Computed values

| Crystal | System | Method | Remark | l = 0 component of the spin population in the atom's PAW augmentation sphere [electrons] | Atomic p spin population (PAW sphere) [electrons] |
|---|---|---|---|---|---|
| InGaZnO4 (amorphous) | O atom (neighbours Zn at 2.03 Å (which has 5 O), Zn at 2.09 Å (4 O), In at 2.15 Å (5 O), In at 2.27 Å (5 O); 2.82 Å from the defect) at an O vacancy (charge +1; the missing O was bonded to 3 In and 1 Ga; nearest metals In at 2.1 Å, In at 2.3 Å, Ga at 2.3 Å, In at 2.5 Å and Ga at 3.4 Å) | LAK on r²SCAN geometries | a learned potential made the glass; it may ionize in a larger cell; this form is never the stable one in HSE06 | 0.006 | 0.037 |